DFT results

HSE predicts that the (11-20) surface of Ti2GeN (R-3m) (6.0 Å film) has a work function of 3.67 eV.
HSE gives a (001) slab of SrMg2Ag (Cmcm, orthorhombic) (film 4.2 angstroms in thickness) a work function of 2.88 eV.
GGA-PBEsol gives a (010) slab of Ca2LaIr (Pnma, orthorhombic) (film 9.6 angstroms in thickness) a work function of 2.63 eV.
HSE06+D3(BJ) predicts that an isolated sheet of SbSe2 (P-3m1, trigonal) (1 ML) has a work function of 5.43 eV.
optB86b-vdW gives a (10-10) slab of InTeS2 (R-3m, rhombohedral) (film 4.4 angstroms in thickness) a work function of 5.32 eV.
GGA-PBEsol gives the (0001) surface of MoZn3 (P63/mmc) (6.6 Å film) a work function of 4.51 eV.
HSE gives a (110) slab of Ti2MoAl (P4/mmm, tetragonal) (film 11.4 angstroms in thickness) a work function of 4.57 eV.
GGA-PBEsol gives a (10-10) slab of Ti6CoS2 (P-62m, hexagonal) (film 5.8 angstroms in thickness) a work function of 3.81 eV.
WC predicts that a (110) slab of La2ScAg (P4mm, tetragonal) (film 15.1 angstroms in thickness) has a work function of 2.29 eV.
HSE gives the (100) surface of Ba2Mn3As2O2 (I4/mmm) (5.9 Å film) (remark: not the ground state; doubtful) a work function of 2.76 eV.
TASK gives a (110) slab of Zr2RuZn (P4/mmm, tetragonal) (film 9.2 angstroms in thickness) a work function of 3.74 eV.
r²SCAN gives a (110)-oriented film of Sc5GeS4 (approx. thickness: 12 Å, orientation: {210} (parent cubic basis), substitution: Lu for outermost Sc) a work function of 2.33 eV.
r²SCAN gives a (110) film of Sr2Ir (about 8 Å thick, with Co for the outermost Ir) (remark: doubtful: the cell isn't fully relaxed) a work function of 2.73 eV.
GGA-PBEsol gives a (010) slab of VMoO5 (Cm, monoclinic) (film 9.3 angstroms in thickness) a work function of 5.07 eV.
HSE gives the (101) surface of MoPt (P4/mmm) (9.0 Å film) a work function of 5.02 eV.
GGA-PBEsol gives a (110) slab of BaPtPdAl2 (Cmme, orthorhombic) (film 6.7 angstroms in thickness) a work function of 3.43 eV.
HISS+SOC predicts that a (110) slab of PtPdCu2 (Fm-3m, cubic) (film 4.2 angstroms in thickness) has a work function of 5.17 eV.
GGA-PBEsol predicts that a (110) slab of Fe4Co3Pd (I4_1/amd, tetragonal) (film 10.2 angstroms in thickness) has a work function of 4.89 eV.
r²SCAN predicts that a (110) film of Pd2AgGa (about 8 Å thick, with Cu for the outermost Ag) has a work function of 4.65 eV.
r²SCAN predicts that a (110) slab of B2 GdAl (Pm-3m, cubic) (film 5.1 angstroms in thickness) has a work function of 3.14 eV.
HSE gives the (010) surface of SrMgAu (Pnma) (6.7 Å film) a work function of 3.06 eV.
GGA-PBEsol predicts that a (11-20) slab of Pb2CdSn2S5 (R-3m, rhombohedral) (film 6.1 angstroms in thickness) has a work function of 4.37 eV.
r²SCAN predicts that the (001) surface of In2Sn (C2/m) (19.5 Å film) has a work function of 4.06 eV.
r²SCAN gives a (100) slab of SrPd4Bi2 (P4_2/mnm, tetragonal) (film 12.3 angstroms in thickness) a work function of 3.35 eV.